Simulation summary

r2SCAN meta-GGA run on Ta4Nb (space group No. 87) finished: volume-specific absorption cross-section σ_abs/V of a small sphere in H₂O (400–700 nm) = 18 μm²/μm³, volume-specific absorption cross-section σ_abs/V of a small sphere in H₂O (700–1350 nm) = 3.8 μm²/μm³
r2SCAN+rVV10 run on LaInSb2 (space group No. 123) finished: volume-specific absorption cross-section σ_abs/V of a small sphere in H₂O (400–700 nm) = 19 μm²/μm³, volume-specific absorption cross-section σ_abs/V of a small sphere in H₂O (700–1350 nm) = 2.9 μm²/μm³
r2SCAN meta-GGA run on NiRuIr (space group No. 40) finished: volume-specific absorption cross-section σ_abs/V of a small sphere in H₂O (400–700 nm) = 7.2 μm²/μm³, volume-specific absorption cross-section σ_abs/V of a small sphere in H₂O (700–1350 nm) = 2.1 μm²/μm³
r2SCAN meta-GGA run on Zr6AgAs2 (space group P-62m) finished: volume-specific absorption cross-section σ_abs/V of a small sphere in H₂O (400–700 nm) = 15 μm²/μm³, volume-specific absorption cross-section σ_abs/V of a small sphere in H₂O (700–1350 nm) = 4.3 μm²/μm³
r2SCAN meta-GGA run on BiPdPtO6 (space group No. 163) finished: volume-specific absorption cross-section σ_abs/V of a small sphere in H₂O (400–700 nm) = 10 μm²/μm³, volume-specific absorption cross-section σ_abs/V of a small sphere in H₂O (700–1350 nm) = 9.3 μm²/μm³
r2SCAN meta-GGA run on Mn2Pd3In (space group No. 65) finished: volume-specific absorption cross-section σ_abs/V of a small sphere in H₂O (400–700 nm) = 13 μm²/μm³, volume-specific absorption cross-section σ_abs/V of a small sphere in H₂O (700–1350 nm) = 5.1 μm²/μm³
r2SCAN meta-GGA run on Sr3Pd4Sn4 (space group No. 12) finished: volume-specific absorption cross-section σ_abs/V of a small sphere in H₂O (400–700 nm) = 31 μm²/μm³, volume-specific absorption cross-section σ_abs/V of a small sphere in H₂O (700–1350 nm) = 8.5 μm²/μm³
r2SCAN meta-GGA run on Sc2MgCu3 (space group No. 164) finished: volume-specific absorption cross-section σ_abs/V of a small sphere in H₂O (400–700 nm) = 29 μm²/μm³, volume-specific absorption cross-section σ_abs/V of a small sphere in H₂O (700–1350 nm) = 6.0 μm²/μm³
r2SCAN meta-GGA run on Ca2YGaO (space group No. 123) finished: volume-specific absorption cross-section σ_abs/V of a small sphere in H₂O (400–700 nm) = 19 μm²/μm³, volume-specific absorption cross-section σ_abs/V of a small sphere in H₂O (700–1350 nm) = 4.9 μm²/μm³
r2SCAN+U run on Sr2MnAlO6 (space group Fm-3m) finished: volume-specific absorption cross-section σ_abs/V of a small sphere in H₂O (400–700 nm) = 1.1 μm²/μm³, volume-specific absorption cross-section σ_abs/V of a small sphere in H₂O (700–1350 nm) = 16 μm²/μm³
r2SCAN meta-GGA run on shandite-type Rh3In2S2 finished: volume-specific absorption cross-section σ_abs/V of a small sphere in H₂O (400–700 nm) = 16 μm²/μm³, volume-specific absorption cross-section σ_abs/V of a small sphere in H₂O (700–1350 nm) = 4.1 μm²/μm³
r2SCAN meta-GGA run on HfPd4Zn3 (space group No. 51) finished: volume-specific absorption cross-section σ_abs/V of a small sphere in H₂O (400–700 nm) = 18 μm²/μm³, volume-specific absorption cross-section σ_abs/V of a small sphere in H₂O (700–1350 nm) = 5.2 μm²/μm³
r2SCAN meta-GGA run on CuScTiS4 (space group No. 74) finished: volume-specific absorption cross-section σ_abs/V of a small sphere in H₂O (400–700 nm) = 16 μm²/μm³, volume-specific absorption cross-section σ_abs/V of a small sphere in H₂O (700–1350 nm) = 3.8 μm²/μm³
r2SCAN meta-GGA run on Pd3Ga2 (space group No. 166) finished: volume-specific absorption cross-section σ_abs/V of a small sphere in H₂O (400–700 nm) = 25 μm²/μm³, volume-specific absorption cross-section σ_abs/V of a small sphere in H₂O (700–1350 nm) = 4.3 μm²/μm³
r2SCAN meta-GGA run on LaZn12 (space group No. 139) finished: volume-specific absorption cross-section σ_abs/V of a small sphere in H₂O (400–700 nm) = 8.6 μm²/μm³, volume-specific absorption cross-section σ_abs/V of a small sphere in H₂O (700–1350 nm) = 3.2 μm²/μm³
r2SCAN meta-GGA run on CsCl-type LaTl (space group Pm-3m) finished: volume-specific absorption cross-section σ_abs/V of a small sphere in H₂O (400–700 nm) = 22 μm²/μm³, volume-specific absorption cross-section σ_abs/V of a small sphere in H₂O (700–1350 nm) = 4.3 μm²/μm³
r2SCAN meta-GGA run on BaSrHg4 (space group No. 191) finished: volume-specific absorption cross-section σ_abs/V of a small sphere in H₂O (400–700 nm) = 26 μm²/μm³, volume-specific absorption cross-section σ_abs/V of a small sphere in H₂O (700–1350 nm) = 7.8 μm²/μm³
r2SCAN meta-GGA run on BaCo2Ga9 (space group No. 191) finished: volume-specific absorption cross-section σ_abs/V of a small sphere in H₂O (400–700 nm) = 10 μm²/μm³, volume-specific absorption cross-section σ_abs/V of a small sphere in H₂O (700–1350 nm) = 2.3 μm²/μm³
r2SCAN+rVV10 run on Sb2AsSe (space group No. 8) finished: volume-specific absorption cross-section σ_abs/V of a small sphere in H₂O (400–700 nm) = 11 μm²/μm³, volume-specific absorption cross-section σ_abs/V of a small sphere in H₂O (700–1350 nm) = 4.8 μm²/μm³
r2SCAN meta-GGA run on Sc2AgC (space group No. 166) finished: volume-specific absorption cross-section σ_abs/V of a small sphere in H₂O (400–700 nm) = 21 μm²/μm³, volume-specific absorption cross-section σ_abs/V of a small sphere in H₂O (700–1350 nm) = 8.0 μm²/μm³
r2SCAN meta-GGA run on VMoIrPt (space group No. 47) finished: volume-specific absorption cross-section σ_abs/V of a small sphere in H₂O (400–700 nm) = 7.7 μm²/μm³, volume-specific absorption cross-section σ_abs/V of a small sphere in H₂O (700–1350 nm) = 3.5 μm²/μm³
r2SCAN meta-GGA run on HoCu4Ag (space group F-43m) finished: volume-specific absorption cross-section σ_abs/V of a small sphere in H₂O (400–700 nm) = 21 μm²/μm³, volume-specific absorption cross-section σ_abs/V of a small sphere in H₂O (700–1350 nm) = 7.3 μm²/μm³
r2SCAN meta-GGA run on La2IrSi3 (space group P6/mmm) finished: volume-specific absorption cross-section σ_abs/V of a small sphere in H₂O (400–700 nm) = 14 μm²/μm³, volume-specific absorption cross-section σ_abs/V of a small sphere in H₂O (700–1350 nm) = 6.0 μm²/μm³
r2SCAN meta-GGA run on Ba3Cu4Si4 (space group No. 12) finished: volume-specific absorption cross-section σ_abs/V of a small sphere in H₂O (400–700 nm) = 23 μm²/μm³, volume-specific absorption cross-section σ_abs/V of a small sphere in H₂O (700–1350 nm) = 7.2 μm²/μm³